First-principles data

Formula, System, Method, Remark, Result
gas-phase abstraction reaction of In(CH3)3 with NH2 to give In(CH2)(CH3)2 and NH3, -, CCSD(T)//ωB97X-D3(BJ), -, enthalpy of reaction at 298 K -29.2 kJ/mol
gas-phase silylation Ir(acac)(COD) + SiH2Cl2 → Ir(SiHCl2)(COD) + Hacac, "Hacac: acetylacetone (enol), acac: acetylacetonate, cod: 1,5-cyclooctadiene", r2SCAN-D4//ωB97X-D3(BJ), not checked against measurements; an atom bridges the metal and another atom in the product, enthalpy of reaction at 298 K 101.7 kJ/mol
gas-phase ligand exchange Ti(CH3)2Cp2 + SiH2Cl2 → Ti(CH3)Cp2Cl + SiH2ClCH3, -, PBE0-D3(BJ)//ωB97X-D3(BJ), not checked against measurements, enthalpy of reaction at 298 K -102.9 kJ/mol
gas-phase reaction MoH2Cp2 + Si(NH2)(OSiH3)3 → MoH2(NH2)Cp + Si(OSiH3)3(cyclo[CHCHCHCHCH]), second reactant: a molecular model of an amino group on oxide; surface modeled: silicon oxynitride, PBE0-D3(BJ)//ωB97X-D3(BJ), not checked against measurements, enthalpy of reaction at 298 K 252.0 kJ/mol
the gas-phase abstraction Al(C2H5)3 + H → Al(CH3CH)(C2H5)2 + H2, -, PBE0-D3(BJ)//ωB97X-D3(BJ), -, enthalpy of reaction at 298 K -42.5 kJ/mol
exchange reaction WH2Br3(g) + BH3(g) → WH3Br2(g) + BH2Br(g), -, r2SCAN-D4//ωB97X-D3(BJ), not checked against measurements; strong spin-orbit coupling is left out, enthalpy of reaction at 298 K 28.3 kJ/mol
homogeneous gas-phase protolytic reaction between Sn(CH3)3I and HI producing Sn(CH3)2I2 and CH4, -, ωB97M-V//ωB97X-D3(BJ), -, enthalpy of reaction at 298 K -126.5 kJ/mol; reaction Gibbs energy ΔrG at 100 °C and 1 bar -122.4 kJ/mol; reaction Gibbs energy ΔrG at 200 °C and 1 bar -121.0 kJ/mol; reaction Gibbs energy ΔrG at 300 °C and 1 bar -119.3 kJ/mol; reaction Gibbs energy ΔrG at 400 °C and 1 bar -117.4 kJ/mol
gas-phase ligand exchange GeH4 + Al(N(CH3)2)3 → GeH3N(CH3)2 + AlH(N(CH3)2)2, -, r2SCAN-D4//ωB97X-D3(BJ), not checked against measurements, enthalpy of reaction at 298 K 80.9 kJ/mol
formation of PtH(SiCl3)Cl2(CO) from PtCl2(CO) and SiHCl3 by gas-phase oxidative addition, -, r2SCAN-D4//ωB97X-D3(BJ), "the same calculation in ωB97M-V missed its lab check on transition metals' reaction enthalpies; a species has a lower, rearranged form", enthalpy of reaction at 298 K -118.7 kJ/mol
exchange reaction Ti(CH3)I3(g) + Al(CH3)3(g) → Ti(CH3)2I2(g) + Al(CH3)2I(g), -, PBE0-D3(BJ)//ωB97X-D3(BJ), not checked against measurements, enthalpy of reaction at 298 K 6.6 kJ/mol
exchange reaction MoHCl3(g) + BH3(g) → MoH2Cl2(g) + BH2Cl(g), -, ωB97M-V//ωB97X-D3(BJ), not checked against measurements, enthalpy of reaction at 298 K 37.7 kJ/mol; reaction Gibbs energy ΔrG at 100 °C and 1 bar 29.7 kJ/mol; reaction Gibbs energy ΔrG at 200 °C and 1 bar 27.3 kJ/mol; reaction Gibbs energy ΔrG at 300 °C and 1 bar 24.7 kJ/mol; reaction Gibbs energy ΔrG at 400 °C and 1 bar 22.1 kJ/mol
"gas-phase elimination of Hacac (enol acetylacetone) from Ni(acac)2 + HI, forming Ni(acac)I", "Hacac: acetylacetone (enol), acac: acetylacetonate", PBE0-D3(BJ)//ωB97X-D3(BJ), the same calculation in ωB97M-V missed its lab check on transition metals' reaction enthalpies; a ground state's spin is unsure, enthalpy of reaction at 298 K -0.3 kJ/mol
gas-phase abstraction Ni(Me-amd)2 + OH → Ni(CH3NC(CH2)NCH3)(Me-amd) + H2O, "Me-amd: N,N'-dimethylacetamidinate", ωB97M-V//ωB97X-D3(BJ), this method missed its lab check on transition metals' reaction enthalpies, enthalpy of reaction at 298 K -82.0 kJ/mol; reaction Gibbs energy ΔrG at 100 °C and 1 bar -88.8 kJ/mol; reaction Gibbs energy ΔrG at 200 °C and 1 bar -90.8 kJ/mol; reaction Gibbs energy ΔrG at 300 °C and 1 bar -93.0 kJ/mol; reaction Gibbs energy ΔrG at 400 °C and 1 bar -95.1 kJ/mol
homogeneous gas-phase protolytic reaction between SiF2(OH)2 and H2O producing SiF(OH)3 and HF, -, r2SCAN-D4//ωB97X-D3(BJ), -, enthalpy of reaction at 298 K 39.9 kJ/mol
addition RuOF4(g) + N2H4(g) → Ru(NH2NH)(OH)F4(g), -, PW6B95-D3(BJ)//ωB97X-D3(BJ), not checked against measurements; spin-contaminated, enthalpy of reaction at 298 K -205.8 kJ/mol
exchange reaction NbH3F2(g) + AlH3(g) → NbH4F(g) + AlH2F(g), -, r2SCAN-D4//ωB97X-D3(BJ), not checked against measurements, enthalpy of reaction at 298 K 49.0 kJ/mol
gas-phase oxidative addition NbHCp2 + HI → NbH2Cp2I, -, r2SCAN-D4//ωB97X-D3(BJ), the same calculation in ωB97M-V missed its lab check on transition metals' reaction enthalpies, enthalpy of reaction at 298 K -183.7 kJ/mol
formation of RhHClF(PF3) from RhCl(PF3) and HF by gas-phase oxidative addition, -, CCSD(T)//ωB97X-D3(BJ), the same calculation in ωB97M-V missed its lab check on transition metals' reaction enthalpies, enthalpy of reaction at 298 K -49.9 kJ/mol
gas-phase protolysis MoCp2Cl2 + N2H4 → Mo(NH2NH)CpCl2 + CpH, -, ωB97M-V//ωB97X-D3(BJ), this method missed its lab check on transition metals' reaction enthalpies, enthalpy of reaction at 298 K 26.3 kJ/mol; reaction Gibbs energy ΔrG at 100 °C and 1 bar 16.0 kJ/mol; reaction Gibbs energy ΔrG at 200 °C and 1 bar 13.1 kJ/mol; reaction Gibbs energy ΔrG at 300 °C and 1 bar 10.3 kJ/mol; reaction Gibbs energy ΔrG at 400 °C and 1 bar 7.4 kJ/mol
the gas-phase protolysis ReF6 + HI → ReF5I + HF, -, ωB97M-V//ωB97X-D3(BJ), this method missed its lab check on transition metals' reaction enthalpies; strong spin-orbit coupling is left out, enthalpy of reaction at 298 K 21.6 kJ/mol; reaction Gibbs energy ΔrG at 100 °C and 1 bar 21.1 kJ/mol; reaction Gibbs energy ΔrG at 200 °C and 1 bar 20.9 kJ/mol; reaction Gibbs energy ΔrG at 300 °C and 1 bar 20.8 kJ/mol; reaction Gibbs energy ΔrG at 400 °C and 1 bar 20.6 kJ/mol
gas-phase proton-transfer ligand exchange between SnCl2 and CH3CH(CH3)OH forming Sn(CH3CH(CH3)O)Cl + HCl, -, PBE0-D3(BJ)//ωB97X-D3(BJ), -, enthalpy of reaction at 298 K 52.6 kJ/mol
the gas-phase protolysis Ti(OH)3F + H2O → Ti(OH)4 + HF, -, PW6B95-D3(BJ)//ωB97X-D3(BJ), the same calculation in ωB97M-V missed its lab check on transition metals' reaction enthalpies, enthalpy of reaction at 298 K 52.7 kJ/mol
exchange reaction Rh(CH2CHCH2)(CO)2(g) + In(CH3)3(g) → Rh(CH3)(CO)2(g) + In(CH2CHCH2)(CH3)2(g), -, r2SCAN-D4//ωB97X-D3(BJ), not checked against measurements, enthalpy of reaction at 298 K 157.2 kJ/mol
gas-phase ligand exchange Sc(Me-amd)3 + AlH3 → ScH(Me-amd)2 + AlH2(Me-amd), "Me-amd: N,N'-dimethylacetamidinate", r2SCAN-D4//ωB97X-D3(BJ), not checked against measurements, enthalpy of reaction at 298 K -9.9 kJ/mol
exchange reaction MoOF4(g) + Zn(C2H5)2(g) → MoO(C2H5)F3(g) + Zn(C2H5)F(g), -, ωB97M-V//ωB97X-D3(BJ), not checked against measurements, enthalpy of reaction at 298 K -14.4 kJ/mol; reaction Gibbs energy ΔrG at 100 °C and 1 bar -15.6 kJ/mol; reaction Gibbs energy ΔrG at 200 °C and 1 bar -16.3 kJ/mol; reaction Gibbs energy ΔrG at 300 °C and 1 bar -17.1 kJ/mol; reaction Gibbs energy ΔrG at 400 °C and 1 bar -18.0 kJ/mol
exchange reaction CuI(g) + SiH(CH3)3(g) → CuH(g) + SiI(CH3)3(g), -, PW6B95-D3(BJ)//ωB97X-D3(BJ), not checked against measurements, enthalpy of reaction at 298 K 66.4 kJ/mol
homogeneous gas-phase protolytic reaction between SiF(NH2)3 and NH3 producing Si(NH2)4 and HF, -, PBE0-D3(BJ)//ωB97X-D3(BJ), -, enthalpy of reaction at 298 K 89.2 kJ/mol
exchange reaction RuH(O)F3(g) + BH3(g) → RuH2(O)F2(g) + BH2F(g), -, r2SCAN-D4//ωB97X-D3(BJ), "not checked against measurements; a species has a lower, rearranged form", enthalpy of reaction at 298 K -165.5 kJ/mol
the gas-phase insertion CrO2Cl2 + SiCl2 → CrO2(SiCl3)Cl, -, PBE0-D3(BJ)//ωB97X-D3(BJ), "the same calculation in ωB97M-V missed its lab check on transition metals' reaction enthalpies; a species has a lower, rearranged form", enthalpy of reaction at 298 K -192.5 kJ/mol
exchange reaction ReF6(g) + BCl3(g) → ReClF5(g) + BCl2F(g), -, PBE0-D3(BJ)//ωB97X-D3(BJ), not checked against measurements; strong spin-orbit coupling is left out, enthalpy of reaction at 298 K -53.1 kJ/mol
vapor-phase SiCl2 insertion into a bond of SiH(CH3)3 producing CH3SiH(CH3)SiCl2CH3, -, CCSD(T)//ωB97X-D3(BJ), -, enthalpy of reaction at 298 K -152.8 kJ/mol
homogeneous gas-phase protolytic reaction between MoCl5 and PH3 producing Mo(PH2)Cl4 and HCl, -, CCSD(T)//ωB97X-D3(BJ), the same calculation in ωB97M-V missed its lab check on transition metals' reaction enthalpies, enthalpy of reaction at 298 K 5.2 kJ/mol